At the DFT (PBEsol) level, a (10-10) film of La2PdAl6 (about 10 Å thick (on the ordered crystal's own axes), with Ga for the outermost Al) shows a density of states within about 0.2 eV of the Fermi level of 0.478 states/eV per atom.

At the DFT (r2SCAN) level, the (111) surface of cubic Hf₃Si (Pm3̄m) (4.9 Å thick layer) shows a density of states within about 0.2 eV of the Fermi level of 1.418 states/eV per atom.

According to DFT (r2SCAN), the (112̄0) surface of rhombohedral Cu₃Ag₅ (R3m) (4.2 Å thick layer) has a density of states within about 0.2 eV of the Fermi level of 0.297 states/eV per atom.

According to hybrid DFT (HSE06), trigonal Y₃Sb₂S (P3̄m1) has a density of states within about 0.2 eV of the Fermi level of 0.250 states/eV per atom.

According to DFT (PBEsol), the (010) surface of monoclinic ordered Hf₀.₅Zr₁.₅S₃ (C2/m) (21.3 Å thick layer) has a density of states within about 0.2 eV of the Fermi level of 0.349 states/eV per atom.

According to EV93, the (101̄1) surface of trigonal Ag₂Pd₇ (P3̄1m) (10.6 Å thick layer) has a density of states within about 0.2 eV of the Fermi level of 1.472 states/eV per atom.

According to MS1, a thin (110)-oriented layer of TlSr (around 8 Å in thickness) has a density of states within about 0.2 eV of the Fermi level of 0.806 states/eV per atom.

According to r2SCAN+rVV10, tetragonal Ir₅Cr (P4/mmm) has a density of states within about 0.2 eV of the Fermi level of 0.866 states/eV per atom.

At the hybrid DFT (HSE06) level, the (101̄1) surface of rhombohedral In₄CuPd₂ (R3̄m) (10.9 Å thick layer) shows a density of states within about 0.2 eV of the Fermi level of 0.323 states/eV per atom.

At the DFT (r2SCAN) level, the (001) surface of orthorhombic NbCaO₃ (Pnma) (5.5 Å thick layer) shows a density of states within about 0.2 eV of the Fermi level of 0.378 states/eV per atom.

According to DFT (r2SCAN), the (101̄0) surface of hexagonal Zn₂Cu₃Mg (P6₃/mmc) (3.6 Å thick layer) (remark: doubtful) has a density of states within about 0.2 eV of the Fermi level of 0.306 states/eV per atom.

According to hybrid DFT (HSE06), the (110) surface of tetragonal Ga₅Ni₄Ru (P4/mmm) (6.2 Å thick layer) has a density of states within about 0.2 eV of the Fermi level of 0.371 states/eV per atom.